Simulation summary

When the (001) surface plane of zinc scandium telluride Zn2ScTe4 (C2/m) is calculated with r2SCAN+rVV10, the workfunction is 6.21 eV.
We ran r2SCAN meta-GGA on the (010) surface of CrB-type ScSi (Cmcm) and found that its workfunction is 2.57 eV.
We ran r2SCAN+rVV10 on the (001) surface plane of intermetallic CuBi (Pmma) and found that its workfunction is 3.94 eV.
We ran r2SCAN meta-GGA on the (10-10) surface plane of intermetallic AcAl3 (P6_3/mmc) and found that its workfunction is 2.56 eV.
We ran r2SCAN meta-GGA on the (411) surface plane of W4VGe2Si (I4/mcm) and found that its workfunction is 4.42 eV.
When the (001) surface plane of nickel iridium gallium germanide NiIr2Ga2Ge2 (P4/mmm) (spin polarisation off) is calculated with r2SCAN meta-GGA, the workfunction is 5.12 eV.
When the (001) surface plane of intermetallic NiPb (P4/nmm) is calculated with r2SCAN meta-GGA, the workfunction is 4.25 eV.
When the (021) surface of Pd6Au3H (Pmmn) is calculated with r2SCAN meta-GGA, the workfunction is 5.23 eV.
When the (001) surface of Y4Hf6Ga2N5 (C2/m) is calculated with r2SCAN meta-GGA, the workfunction is 3.08 eV.
We ran r2SCAN meta-GGA on the (221) surface plane of intermetallic Mn2Ni3Ga (C2/m) and found that its workfunction is 4.65 eV.
We ran r2SCAN meta-GGA on the (201) surface plane of lanthanum rhodium phosphide LaRh2P2 (P4/nmm) and found that its workfunction is 4.09 eV.
When the (101) surface plane of scandium iron silicide ScFeSi (Pnma) is calculated with r2SCAN meta-GGA, the workfunction is 3.34 eV.
We ran r2SCAN+rVV10 on the (102) surface plane of intermetallic Pd2CuAg (P4/mmm) and found that its workfunction is 4.86 eV.
We ran r2SCAN meta-GGA on the (0001) surface plane of cesium cobalt oxide CsCo4O8 (P6_3/mmc) and found that its workfunction is 3.46 eV.
We ran r2SCAN+rVV10 on the (001) surface of Ba2LaTh2Sb3S2 (I4/mmm) and found that its workfunction is 1.75 eV.
We ran r2SCAN meta-GGA on the (130) surface plane of zirconium gallium nitride Zr3GaN (Cmcm) and found that its workfunction is 3.77 eV.